1. MnP-type PdGe in Pnma, axes b < a < c: r2SCAN + Boltzmann transport with electron-phonon scattering (remark: this method missed its lab check on Hall coefficients for a constant mean free path) ordinary RH at 295 K (H ∥ a, low-field limit, negative if electron-like) -0.830 ×10⁻¹⁰ m³/C, ordinary low-field Hall coefficient RH for B ∥ b at 295 K (negative for electrons) -2.70 ×10⁻¹⁰ m³/C, ordinary Hall coefficient R0 in the low-field limit (T = 295 K, H ∥ c, negative for electrons) -0.141 ×10⁻¹⁰ m³/C, orientation-averaged normal Hall coefficient at 295 K (low field, negative for n-type conduction) -1.22 ×10⁻¹⁰ m³/C, μ_Hall (295 K, e-ph scattering only, from direction-averaged quantities) 8.4 cm2/V·s
2. D022 TaNi3 in I4/mmm, r2SCAN structure: r2SCAN with spin–orbit coupling + Boltzmann transport with a constant mean free path (remark: the same calculation in r2SCAN missed its lab check) ordinary RH at 295 K (H ∥ a, low-field limit, negative if electron-like) 1.30 ×10⁻¹⁰ m³/C, ordinary Hall coefficient R0 in the low-field limit (T = 295 K, H ∥ c, negative for electrons) 0.434 ×10⁻¹⁰ m³/C, orientation-averaged normal Hall coefficient at 295 K (low field, negative for n-type conduction) 1.01 ×10⁻¹⁰ m³/C